Calculated properties

Compound & Symmetry & Theory & Interband part of Im ε(ω) at a photon energy of 3 eV & Interband part of Im ε(ω) at a photon energy of 5 eV \\
\hline
La6As3P2Se & C2/m & r2SCAN+rVV10 & 7.5 & 7.8 \\